Computed values

Compound  Symmetry  Method  Result  measured
PbLaO2Cl  No. 63  G0W0@r2SCAN (with r2SCAN's spin-orbit coupling added)  theoretical E_g^dir (G0W0+SOC) 5.14 eV; theoretical difference between the direct and fundamental band gaps (G0W0+SOC) 0.67 eV  -
Cd2SeS  No. 26  HSE  theoretical band-gap energy 1.8 eV  -
Ni-Al compound Ni5Al3  No. 65  r²SCAN  shear modulus of elasticity 85.8 GPa; modulus of elasticity in tension 223 GPa  Young's modulus = 196 GPa
chromium telluride (CrTe)  No. 216  r²SCAN  theoretical band-gap energy 0.0 eV  CrTe (B8_1 (NiAs type), P63/mmc): band gap = 0 eV (metallic, no gap)